With DFT-PBE, we obtain for a sheet of HfPtSe4 a calculated bandgap energy of 0.31 eV. Calculations on ScIn$_2$N$_3$ (space group P3m1, #156) with DFT-HSE06 yield a calculated bandgap energy of 1.67 eV. With DFT-r2SCAN, we obtain for hexagonal cadmium selenide a calculated bandgap energy of 1.09 eV. In the lab, CdSe (P63mc) shows a band gap of 1.74 eV (α, 298 K). With rev-vdW-DF2, we obtain for Re$_4$Se$_3$Te$_5$ (space group P3m1, #156) (at the lattice parameters of W$_4$Se$_3$Te$_5$) a calculated bandgap energy of 0.00 eV. With TPSS, we obtain for In$_2$AlPAs$_2$ (space group Cm, #8) ([010] axis strained uniaxially by -0.8%) a calculated bandgap energy of 1.02 eV. With LAK, we obtain for Na$_4$IrO$_4$ (space group I4/m, #87) a calculated bandgap energy of 0.00 eV. Calculations on Li$_2$VBiO$_6$ (space group R3, #146) ((0001) biaxial strain, ε = +1%) with DFT-PBEsol yield a calculated bandgap energy of 1.18 eV. Calculations on In$_3$Al$_5$N$_8$ (space group Pm, #6) with DFT-HSE06 yield a calculated bandgap energy of 2.83 eV.